Within PET-OMAD-S (machine-learned potential), TiZn₁₀Zr [C2/m] is found to have a bulk modulus of 98 GPa.

Within PBEsol, S₄TeZn₅ [I4̄m2] is found to have a bulk modulus of 71 GPa.

cadmium(II) telluride (P = 4 GPa) was studied in PBEsol, where its bulk modulus equals 60 GPa. As measured, CdTe (F-43m) at ambient pressure has a bulk modulus of 42.1 GPa.

Within PET-MAD-S 1.6 (machine-learned potential), LaAl2C2 [P-3m1] is found to have a bulk modulus of 125 GPa.